transition-state theory on r2SCAN+rVV10 predicts that a single Ir adatom at a B step (with a triangular microfacet), with Ti in every second site of its edge, of Ir(111) (remark: this method missed its lab check on barriers; the adatom is metastable, as it's lower once it enters or rearranges the surface; the added element's arrangement is assumed) has an edge-diffusion jump rate per path along the base of the step at 25 °C of 0.0013 s⁻¹, an edge-diffusion jump rate per path along the base of the step at 100 °C of 1.3 s⁻¹, an edge-diffusion jump rate per path along the base of the step at 250 °C of 3500 s⁻¹ and an edge-diffusion jump rate per path along the base of the step at 400 °C of 280000 s⁻¹.

transition-state theory on r2SCAN+rVV10 with PBEsol's prefactor gives a lone Ru adatom at a square-microfaceted A step on Rh(111) (remark: this method missed its lab check on barriers; functionals disagree on its spin; the slab's magnetism may be an artefact) an edge-diffusion jump rate per path along the base of the step at 25 °C of 23 s⁻¹, an edge-diffusion jump rate per path along the base of the step at 100 °C of 4500 s⁻¹, an edge-diffusion jump rate per path along the base of the step at 250 °C of 1.8e+06 s⁻¹ and an edge-diffusion jump rate per path along the base of the step at 400 °C of 5.2e+07 s⁻¹.

transition-state theory on RPBE with r2SCAN+rVV10's prefactor predicts that a single Co adatom at a B step (with a triangular microfacet) of Cu(111) (remark: the same calculation in r2SCAN+rVV10 missed its lab check on barriers) has an edge-diffusion jump rate per path along the base of the step at 25 °C of 1.4e+07 s⁻¹, an edge-diffusion jump rate per path along the base of the step at 100 °C of 1.6e+08 s⁻¹, an edge-diffusion jump rate per path along the base of the step at 250 °C of 2.6e+09 s⁻¹ and an edge-diffusion jump rate per path along the base of the step at 400 °C of 1.2e+10 s⁻¹.